Calculated properties

* Ba2ZnWO6 in Fm-3m, on the lattice of Sr2ZnWO6: AM05 (remark: doubtful) harmonic mean of the directional hole effective masses 0.753 m0
* monoclinic RbCrS2 in C2/c: HSE06 (remark: doubtful: it relaxed to a cell whose proportions differ from the given one's by over 8%) calculated band-gap energy 2.17 eV
* orthorhombic Ti3Rh2NiGa2Al in Amm2: r²SCAN mass per unit volume 7.296 g cm⁻³, mean nearest-neighbour distance 2.536 angstrom, unit-cell parameter a 3.024 angstrom, b 12.28 angstrom, lattice parameter c 7.040 angstrom, mean bond length between the Rh site and its 11 nearest neighbours 2.715 angstrom
* rhombohedral NaLaAg2Cl6 in R3, P = 6 GPa: HSE06 calculated smallest direct gap 4.268 eV
* tetragonal CoPt7 in I4/mmm: EAM (force field) (remark: without LO-TO splitting) highest phonon wavenumber at q = 0 (without LO–TO splitting) 200 cm⁻¹
* La4Pt2Pd2As3P in C2: SevenNet-l3i5 (machine-learned potential) heat of formation -1.32 eV atom⁻¹
* C7H6FN3O4S2 in P1, +2.4% biaxial strain in the (001) plane, other dimensions held: r2SCAN+D3(BJ) energy relative to the unstrained structure 1.075 meV/atom, direction-averaged in-plane stress σ_ip (positive for tension) 0.650 GPa
* Fe6IrGa in R-3m: r²SCAN transverse wave speed c_T in a polycrystalline solid 2.680 km s⁻¹, elastic Debye temperature θ_D 385.3 K
* orthorhombic Ba2AgAuIn in Imm2: vdW-DF2 (remark: doubtful: it relaxed to a cell whose proportions differ from the given one's by over 8%) cell volume per atom 35.8 Å^3/atom
* tetragonal BaCuGa3 in I4mm, (001)-plane biaxial strain: +2.4%: HSE06 density of states within about 0.2 eV of the Fermi energy 0.342 states/eV per atom
* orthorhombic CdHgSeTe in Pmm2, (010)-plane biaxial strain: +3%: vdW-DF2 cell volume per atom 37.7 Å^3/atom
* hexagonal zirconium(II) oxide, (0001)-plane biaxial strain: +1%: HSE06 density of states within about 0.2 eV of the Fermi energy 0.025 states/eV per atom
* orthorhombic Ca4SnSiO8 in Cmmm: HSE06 (remark: doubtful: two programs disagree under PBEsol) calculated band-gap energy 5.34 eV
* tetragonal Mn5Pt4Au in P4/mmm, (100)-layered antiferromagnetic order: HSE06 calculated band-gap energy 0.00 eV
* monoclinic Bi2ScS4Cl in C2/m: PET-OMAD-S (machine-learned potential) cell volume per atom 22.2 Å^3/atom
* rhombohedral SrGe2P2 in R-3m: LDA calculated band-gap energy 0.00 eV
* hexagonal Zr3Co2Ga3 in P-62m, +2.25% [1-100]/[0001] shear strain: PBEsol density of states within about 0.2 eV of the Fermi energy 0.571 states/eV per atom, energy relative to the unstrained structure 2.349 meV/atom, τ_shear 2.036 GPa
* monoclinic Ga2Al4N3P3 in Cm, (100)-plane biaxial strain: -2%: AM05 (remark: doubtful: the gap is so narrow that the bands may be crossed or inverted) calculated band-gap energy 0.04 eV
* orthorhombic HfZr2SiO8 in Immm: PBEsol cell volume per atom 11.4 Å^3/atom
* triclinic C46H26Br6N8O12 in P-1, P = 1.5 GPa: r2SCAN+D3(BJ) cell volume per atom 10.4 Å^3/atom
* triclinic Mg2ZnCdO4 in P1, chemically ordered, Cm: HSE06 (remark: doubtful: it includes the strain energy of another functional's geometry) energy relative to the C2/m ordering 4.280 meV/atom
* rhombohedral GaBPAs in R3m, (0001)-plane biaxial strain: +2.4%: optB88-vdW calculated band-gap energy 0.80 eV
* SnC2O4 in C2/c: r2SCAN+rVV10 min. Sn–1NN distance 2.243 angstrom, first-shell Sn bond distance (max.) 2.384 angstrom
* monoclinic Pd3Ni3Ge2Si2 in Cm: r²SCAN mass per unit volume 8.213 g cm⁻³, mean nearest-neighbour distance 2.344 angstrom, unit-cell parameter a 12.76 angstrom, b 3.830 angstrom, lattice parameter c 6.775 angstrom, conventional unit-cell parameter β 121.7 degrees